Task: estimate the r2SCAN+rVV10 result for OH-terminated amorphous Ta2O5 (restructured, HCl uptake of 6.3 molecules nm⁻²) (1.27 nm² cell) (remark: a rebuilt layer, which a real surface needn't reach; one patch of a glass that a learned potential made; the starting surface has a lower form).
Answer: average Bader charge, before surface modification, on surface O atoms that receive 1 added H -1.20 e, mean net atomic charge (Bader) after modification, surface O with 1 added H neighbours -1.25 e, mean d(O–Ta) of intact back bonds, pre-modification, surface O receiving 1 added H 1.937 Å and mean O–Ta back-bond length after modification, intact back bonds of surface O bonded to 1 added H 2.097 Å

Q: What does r2SCAN+rVV10 give for O/Cl:Ge(100)-(2×1) (one Cl on every dimer atom, 6.3 O nm⁻²) (1.28 nm² cell) (remark: a rebuilt layer, which a real surface needn't reach)?
A: The mean q_Bader(Ge) before modification, lifted surface Ge bonded to 2 added O atoms is 0.52 e and the mean q_Bader(Ge) after modification, lifted surface Ge bonded to 2 added O atoms is 1.30 e.

Task: estimate the r2SCAN+rVV10 result for initially bare CoSi2(111), ending in a Si-Co-Si trilayer, after adsorbing 16.4 O per nm² (1.10 nm² cell) (remark: a rebuilt layer, which a real surface needn't reach; the slab may be too thin).
Answer: mean q_Bader(Si) before modification, lifted surface Si bonded to 4 added O atoms 0.46 e and mean q_Bader(Si) after modification, lifted surface Si bonded to 4 added O atoms 3.34 e

Task: estimate the r2SCAN+rVV10 result for α-quartz SiO2(10-10) with 7.6 vicinal silanols per nm², after replacing 2.3 OH per nm² by Cl (1.31 nm² cell).
Answer: average Bader charge, before surface modification, on surface Si atoms that receive 1 added Cl 3.35 e, mean net atomic charge (Bader) after modification, surface Si with 1 added Cl neighbours 3.30 e, mean d(Si–O) of intact back bonds, pre-modification, surface Si receiving 1 added Cl 1.620 Å and mean Si–O back-bond length after modification, intact back bonds of surface Si bonded to 1 added Cl 1.609 Å